Q: What does r2SCAN give for LiCa3OsO6 (11-20) (space group R-3c)?
A: The surface energy γ is 1.1 J/m2.

Task: estimate the r2SCAN result for Hf6ON (space group R-3).
Answer: formation energy per atom -1.3 eV per atom